First-principles data

compound & space group & method & result \\
\hline
AlAsO$_{4}$ & Cmmm & r2SCAN meta-GGA & effective hole mass m$_{h}$* along the direction of largest mass 1.84 m0; energy separation to the next band at the valence band maximum 0.77 eV; minimum same-k energy spacing from the lowest conduction band to the next near the conduction band minimum 3.55 eV; smallest energy separation to the next band among states near the valence band maximum 0.72 eV \\
Rb$_{2}$NaBN$_{2}$ & I4/mmm & r2SCAN meta-GGA & magnetic moment 0.00 Bohr magnetons per atom \\
CaIn$_{2}$Te & P4/mmm & r2SCAN+rVV10 & width of the photon-energy interval showing hyperbolic behaviour 1.28 eV; CIELAB chroma 6; CIELAB L* 83; redness (a*) 0.00; b* color value (+ yellow, − blue) 6; minimum plasma energy over polarizations 0.21 eV \\
BaBePb$_{3}$ & Pm$\bar{3}$m & r2SCAN meta-GGA & width of the photon-energy interval showing hyperbolic behaviour 0.00 eV; CIELAB chroma 5; CIELAB L* 89; redness (a*) 2; b* color value (+ yellow, − blue) 4; minimum plasma energy over polarizations 6.09 eV \\
ZrTe & P4/nmm & r2SCAN+rVV10 & calculated density 7.19 g/cc; E$_{coh}$ 5.26 eV per atom; DOS at E$_{F}$ 0.375 per eV per atom \\
BeB$_{2}$C$_{2}$ & I4/mcm & DFT (PBE) & ΔH$_{f}$ 0.25 eV per atom \\
Na$_{2}$Ca$_{2}$NCl$_{3}$ & P$\bar{3}$m1 & r2SCAN meta-GGA & magnetic moment 0.00 Bohr magnetons per atom \\
Bi(HCO2)3 & R3m & HSE06 hybrid DFT & calculated bandgap energy 5.01 eV \\